Calculated properties

r2SCAN predicts that In1 Ru3 Ti4 (P4/mmm) has a ρ_calc of 8.201 g/cm³, a mean nearest-neighbour (NN) spacing of 2.688 Å, an a-axis length of 4.398 Å, a cell length c of 6.381 Å and an average Ti-site bond length (13 nearest neighbors) of 2.859 Å. PBEsol gives hexagonal close-packed nickel a near-Fermi-level density of states (DOS, window half-width ≈ 0.2 eV) of 1.980 states/eV per atom, a mean magnitude of the group velocity on the Fermi surface of 2.002 10⁵ m/s, a spin polarisation of the electronic states near the Fermi level of -82.94 % and a highest spin moment of any atom of 0.671 μB. In experiments on Ni (fcc, Fm-3m), the ordered moment is 0.6 μB (for Ni, 0 K, neutron diffraction). GLLB-SC predicts that As8 Cd1 Mg3 (C222) has an electron effective mass m* of 0.17 m_0. r2SCAN predicts that Cd1 Li2 Sb2 Zn1 (R3m) has a ΔH_f of -0.46 eV per atom. MACE-MPA-0 (machine-learned potential) predicts that RhCuAl3 (I4mm) (remark: without LO-TO splitting) has a highest optical phonon frequency at Γ of 308 cm-1. r2SCAN predicts that Ag1 Au3 Zn2 (P4/mmm) (fixed Au3AgCu2 cell) has a near-Fermi-level density of states (DOS, window half-width ≈ 0.2 eV) of 0.278 states/eV per atom. HSE06 gives Ga1 Y2 Zn1 (Immm) a V/N of 22.8 Å³/atom. PBEsol predicts that zinc sulfide (P42/mnm) has a total (electronic + ionic) dielectric constant of 8.5. Experimentally, ZnS (cubic, F-43m) has a static permittivity of 8.2 (single crystal, free (constant stress)). OFR2 predicts that AgIn2 (R-3m) has a ΔH_f of 0.05 eV per atom. r2SCAN+rVV10+SOC predicts that Ag1 Pb2 S4 Y1 (P2/m) has a V/N of 23.5 Å³/atom. r2SCAN predicts that Cs1 Mg2 Na1 Sb2 (P4mm) has a total (electronic + ionic) dielectric constant of 11.9. HSE06 gives rhombohedral perovskite lanthanum aluminate an a-axis length of 5.358 Å, a cell length c of 13.07 Å, a ρ_calc of 6.559 g/cm³, a mean nearest-neighbour (NN) spacing of 2.019 Å and a mean separation ⟨d⟩ between aluminum and its 6 closest neighbors of 1.901 Å. Experiment gives LaAlO3 (R-3c) a = 3.79 Å (rhombohedrally distorted perovskite, pseudo-cubic cell) and a density of 6.532 g/cm³ (perovskite, from unit-cell volume). HSE06 predicts that S2 Sc3 (R-3m) (+2.4% axial strain in the [0001] direction) has a calculated energy band gap of 0.00 eV. WC gives Cu1 Nb1 Ru1 W1 (P2/m) a near-Fermi-level density of states (DOS, window half-width ≈ 0.2 eV) of 0.694 states/eV per atom, a mean magnitude of the group velocity on the Fermi surface of 4.576 10⁵ m/s, a ħω_p (directional average) of 5.794 eV and a directionally averaged resistivity–mean free path product of 8.424 10⁻¹⁶ Ω m². r2SCAN predicts that Ge1 Si3 Ti1 V1 (C2) has an average V-site bond length (14 nearest neighbors) of 2.801 Å. r2SCAN predicts that Pd2In (R3m) has a 300 K lattice-scattering resistivity in the basal plane of 9.264 micro-ohm cm, a c-axis electron-phonon resistivity at room temperature of 10.83 micro-ohm cm, an electron-phonon coupling constant λ of 0.311 and a mean free path l_e of conduction electrons at room temperature of 12.07 nm. PBEsol predicts that Cd1 Hg1 S4 Zn2 (R3m) (-3% axial strain in the [11-20] direction) has a strain energy per atom of 3.970 meV/atom and an applied uniaxial stress (σ > 0 for tension) of -1.930 GPa. HSE06 gives C2 Nb1 Ti3 (R-3m) a ΔH_f of -0.72 eV per atom. TPSSh predicts that Bi2 S2 Se1 (Immm) has a calculated minimum direct energy gap of 1.452 eV. PBEsol predicts that ScAgZnAl (F-43m) has a wavenumber of the lowest-lying optical phonon at the Brillouin zone centre (negative if imaginary) of 121.0 cm-1. PET-OMat-S+D3(BJ) (machine-learned potential) gives Al6 In1 Sb7 (R3m) a ΔH_f of -0.05 eV per atom. PBEsol gives Ca2 Ga2 Sr1 Zn2 (R-3m) a ΔH_f of -0.36 eV per atom. PBEsol predicts that body-centered cubic vanadium has a near-Fermi-level density of states (DOS, window half-width ≈ 0.4 eV) of 1.637 states/eV per atom and an ω_max(Γ) of the simulation cell of 268.2 cm-1. PET-OMAD-S (machine-learned potential) predicts that Au1 Cu1 Rb2 S2 (C2/m) (remark: without LO-TO splitting) has a highest optical phonon frequency at Γ of 398 cm-1. HSE06 predicts that Ba1 Ga1 In1 Pd1 (R3m) has a near-Fermi-level density of states (DOS, window half-width ≈ 0.2 eV) of 0.629 states/eV per atom, a mean magnitude of the group velocity on the Fermi surface of 4.961 10⁵ m/s, a G_Hill of 20.67 GPa, a modulus of elasticity (Hill average) of 54.24 GPa, a C11 of 89.17 GPa and a C12 of 42.88 GPa. LDA gives Si7 Sn1 (I-42m) (under biaxial strain of -2% in the (001) plane) a calculated minimum direct energy gap of 0.827 eV. r2SCAN predicts that Ba1 Cu1 Ga2 Zn1 (I-4m2) has a V/N of 21.3 Å³/atom. r2SCAN gives Al2 O1 Ti6 (Fm-3m) a V/N of 15.0 Å³/atom. SCAN predicts that Au1 Ni3 (Pm-3m) has a V/N of 12.1 Å³/atom. PBEsol gives Hf1 Mo2 Ta8 Ti1 (P-1) a K_0 of 194 GPa. DD-PBE0 gives As1 F5 K2 (I4mm) a calculated minimum direct energy gap of 9.550 eV. WC gives Be1 Cd3 Se1 Te3 (R3m) (remark: doubtful: it includes the strain energy of another functional's geometry) a mixing energy relative to BeCd3Se4 and BeCd3Te4 in the P-43m structure of 13.73 meV/atom.